Task: estimate the PET-MAD-S 1.6+D3(BJ) (machine-learned potential) result for In3Ga3AlP7 [R3m].
Answer: volume 22.3 Å³ per atom

Q: What does GFN1-xTB (tight binding) give for Ge8Si7C [Cm] (-1.6% uniaxial strain along [001])?
A: The volume is 21.2 Å³ per atom.